Computed values

formula	space group	system	functional	remark	result	expt.
Co10Rh5Ni	Pm	-	PET-OMat-S (machine-learned potential)	-	lowest optical phonon at the zone centre (negative if imaginary) 97.54 cm⁻¹	-
NaCaIn3P4	P-43m	-	PBE+D4	doubtful	lowest optical phonon at the zone centre (negative if imaginary) 60.37 cm⁻¹	-
CaCd2As2	P-3m1	on the lattice of CaCd2Sb2	PET-OMAD-S (machine-learned potential)	-	lowest optical phonon at the zone centre (negative if imaginary) 51.55 cm⁻¹	-
MgSiNSb	P3m1	+2% uniaxial strain along [0001]	DFT (PBEsol)	-	lowest optical phonon at the zone centre (negative if imaginary) 115.0 cm⁻¹	-
B3P2As	Cm	-	GFN1-xTB (tight binding)	-	lowest optical phonon at the zone centre (negative if imaginary) 137.4 cm⁻¹	-
HfRe2	P6_3/mmc	+0.75% biaxial strain in the (0001) plane	SevenNet-l3i5 (machine-learned potential)	-	lowest optical phonon at the zone centre (negative if imaginary) 57.47 cm⁻¹	-
SnCdSeTe	R3m	-	DFT-LDA	-	lowest optical phonon at the zone centre (negative if imaginary) 67.88 cm⁻¹	-
wurtzite ZnS	-	-	DFT (PBEsol)	-	lowest optical phonon at the zone centre (negative if imaginary) 69.09 cm⁻¹; mean electronic relative permittivity 5.991	ZnS (zincblende, F-43m): electronic permittivity = 5.07
NbP	P6_3/mmc	-	PET-OMAD-S (machine-learned potential)	-	lowest optical phonon at the zone centre (negative if imaginary) 179.5 cm⁻¹	-
KLaTi2O6	Amm2	+1% uniaxial strain along [001]	DFT (PBE)	-	lowest optical phonon at the zone centre (negative if imaginary) 64.81 cm⁻¹; mean electronic relative permittivity 5.988; long-wavelength refractive index (mean over directions) 2.447	-
GaAl2As3	P3m1	-2.4% biaxial strain in the (0001) plane	DFT (r2SCAN)	-	lowest optical phonon at the zone centre (negative if imaginary) 62.93 cm⁻¹	-
MoAl2	I4/mmm	-	DFT (PBE)	-	lowest optical phonon at the zone centre (negative if imaginary) 238.7 cm⁻¹	-
PdPtSi2	P2_1/m	-	PET-OMat-S (machine-learned potential)	-	lowest optical phonon at the zone centre (negative if imaginary) 44.27 cm⁻¹	-
Hf3Cr2N5	R-3m	-	MACE-MPA-0 (machine-learned potential)	-	lowest optical phonon at the zone centre (negative if imaginary) 57.92 cm⁻¹	-
γ-Ag3SI	-	-	DFT (r2SCAN)	-	lowest optical phonon at the zone centre (negative if imaginary) 34.42 cm⁻¹	-
TiSiC2	P3m1	-	MACE-MPA-0 (machine-learned potential)	-	lowest optical phonon at the zone centre (negative if imaginary) 69.63 cm⁻¹	-